Simulation summary

Within PBEsol on r²SCAN+rVV10 geometries, a free-standing (010) slab of nonpolar orthorhombic (Pbcn) HfO2 with 6 cation layers (indexing cell 4.9 Å × 5.7 Å × 5.2 Å, H2O uptake of 2 per 25 Å² per side) (remark: not checked against measurements; it may have no barrier to the lower form; only metastable) is found to have an energy relative to the bulk monoclinic (P21/c) phase and free H2O at 0 K of 75.1 meV per cation.
a freestanding Hf0.5Zr0.5O2 membrane with (010) faces and 8 cation layers, derived from the polar oIII polymorph (Pca2_1) (polarization along the c axis, alternating Hf/Zr layers, coverage of 2 H2O per 27 Å² on each surface) was studied in LDA on r²SCAN+rVV10 geometries (remark: not checked against measurements), where its energy relative to the bulk monoclinic (P21/c) phase and free H2O at 0 K equals -55.2 meV per cation.
a free-standing (101) slab of tetragonal (P42/nmc) ZrO2 with 6 cation layers (indexing cell 3.6 Å × 3.6 Å × 5.2 Å, H2O uptake of 2 per 45 Å² per side) was studied in r²SCAN on r²SCAN+rVV10 geometries (remark: not checked against measurements), where its energy relative to the bulk monoclinic (P21/c) phase and free H2O at 0 K equals 145.3 meV per cation and its energy of the crystal that it was cut from relative to the bulk monoclinic (P21/c) phase equals 79.8 meV per cation.